DFT results

Calculations on C on Si's site next to interstitial Cu in diamond cubic Si [Fd-3m] (net spin 1 μB at charge 0 and 0 μB at charge -1, in a metastable form at charge 0) with HISS (remark: one charge is never the lowest (negative U); the pair isn't bound at some charges; such values missed their lab check) yield a reorganization energy in charge state 0, from the optimized geometry of charge state -1 of 0.36 eV and a reorganization energy in charge state -1, from the optimized geometry of charge state 0 of 0.40 eV. With PBEsol, we obtain for Al vacancy in PtAl2 [Fm-3m] (remark: the same calculation in r2SCAN missed its lab check on diffusion in compounds) an activation energy for migration of 0.95 eV and an E$_a$ of diffusion including the defect formation energy, stoichiometric compound at 300 °C of 3.13 eV.